DFT results

SrNiCu2 (R-3m), (11-20) surface, 4.1 Å film by TM (remark: doubtful: it includes the strain energy of another functional's geometry) => surface energy 1.37 J/m²
RbSrCl3 (Pnma), (0 0 1) face, 7.6 Å thick by r²SCAN => mean distance to the nearest neighbour 2.907 Å, distance between the film's outermost nuclei 6.329 Å, shortest distance between two atoms 2.768 Å
BaBi2O6 (P-31m), S substituting for O, 1 in 18 by r²SCAN => substitution energy 1.80 eV
Zr2Pt2Ga (C2/c) by MS-PBEl => density of states within about 0.2 eV of the Fermi level 0.774 states/eV per atom
LaCuZnGa2 (I-4m2), neutral point defect Vac_Ga, supercell size: 25 atoms, reference: pure elements by GGA-PBEsol => formation energy 1.99 eV
Y3Sc2InN6 (P2/m), neutral In-on-Sc antisite, 24-atom cell by r²SCAN => calculated widest gap near the Fermi level 1.258 eV, calculated gap between filled and empty levels 1.258 eV
PbBiSbO6 (P312) by AM05 => calculated band gap 0.90 eV
SrCuBiS3 (P2_1/m), (0 1 0) face, 5.9 Å thick by PBEsol+D3(BJ) => calculated smallest direct gap 0.753 eV
BaRhPdSb2, (100) film, ~9 Å thick, indexed on the ordered crystal's axes by LDA => density of states within about 0.2 eV of the Fermi level 0.686 states/eV per atom
copper aluminum ditelluride (Pm), sheet, 1 ML by rVV10 => electron affinity 3.61 eV
Mg5PdAg4, (101) film, thickness ≈ 13 Å, indexed as {510} in the underlying cubic cell, Cu substituted for the outermost Ag by r²SCAN => work function 3.73 eV
chalcopyrite zinc tin arsenide (I-42d), point defect Nb_Sn, 1 out of 8 by r²SCAN => net spin moment of the cell 0.999 μB, largest spin moment on one atom 0.682 μB